r²SCAN gives tetragonal Pb$_{3}$Si$_{5}$ in No. 121 a calculated density of 5.874 g/cm^3, a mean nearest-neighbour (NN) spacing of 2.491 Å, a unit cell dimension a of 5.998 Å, a c lattice constant of 11.97 Å and an average nearest-neighbor distance at the 4-coordinate Pb site of 2.675 Å.

GGA-PBEsol predicts that tetragonal Al$_{5}$IrTi in No. 123 has a bulk elastic modulus of 126 GPa.

PBEsol+DMFT predicts that monoclinic AlZn$_{2}$V in No. 12 has a largest persistent d-electron local moment in the paramagnet of 0.303 Bohr magnetons, a maximum equal-time d-shell moment of 1.952 Bohr magnetons and a quasiparticle mass enhancement factor m*/m$_{b}$ of 1.349.

GGA-PBEsol gives Hf2Cu3Ga in R-3m a lowest optical-branch frequency at the BZ center (negative for an imaginary mode) of 102.3 cm^-1.